1. pristine Ru(0001), reaction [C5H9O2]* + Ru(EtCp)2 → EtCp* + [C5H9O2]Ru(EtCp)* (Ru(EtCp)2 = bis(ethylcyclopentadienyl)ruthenium) at a full inhibitor layer of pivalic acid (bound by tBuCOOH → C5H9O2* + ½ H2; 3.8 per nm²), 1.57 nm² cell: optB88-vdW//r2SCAN+rVV10 (remark: not checked against measurements; from a constrained structure, not a true saddle) ETS relative to the separated reactants 4.93 eV, activation energy from the adsorbed state 5.78 eV
2. Cl interstitial in amorphous In-Ga-Zn-O (In:Ga:Zn = 5:1:6), at a site where it rests at charge -1 as a chloride ion, with Cl bonded to Ga at 2.56 Å, Zn at 2.61 Å, Zn at 2.75 Å, In at 2.87 Å, In at 2.97 Å, Fermi level at the conduction band minimum, against ½Cl2: HISS (remark: a learned potential made the glass; not checked against measurements; one site in one model) E_f (q = -1) -1.21 eV
3. bare W(110) surface, O atom (bonded to 3 W of the surface) of adsorbed atomic O, coverage 0.88 per nm²: PBEsol ΔSCF on r2SCAN+rVV10 geometries (remark: not checked against measurements) XPS chemical shift of O 1s vs. O bonded to 2 H in H2O(g) (adsorbate-free surface work function added) -4.18 eV
4. (001) surface of antipolar orthorhombic (Pbca) ZrO2, long axis a, with water at a chemical potential of -1.5 eV from a free molecule's energy at 0 K, lowest termination found: r2SCAN+rVV10 (remark: this method missed its lab check) surface energy 1.52 J/m²